Relaxed structures from a DFT study of the gas-phase ligand exchange SnH(CH3)3 + BH3 → SnH2(CH3)2 + BH2CH3

They can include metastable forms and fragments. Learned potentials proposed many of the starting structures.

The reactants' complex (1 B, 3 C, 13 H and 1 Sn atoms, singlet), relaxed in ωB97X-D3(BJ):
18
pbc="F F F"
Sn -0.011 0.013 -0.244
C -1.657 0.813 -1.342
H -1.813 1.871 -1.084
H -1.459 0.742 -2.423
H -2.577 0.255 -1.117
C 0.171 -2.069 -0.585
H -0.611 -2.597 -0.021
H 1.152 -2.424 -0.24
H 0.054 -2.301 -1.654
C 1.718 1.206 -0.514
H 1.618 2.127 0.078
H 1.844 1.477 -1.573
H 2.609 0.664 -0.168
H -1.008 0.457 1.34
B -0.174 0.025 2.218
H -0.804 -0.848 2.758
H 0.086 1.033 2.825
H 0.861 -0.444 1.746
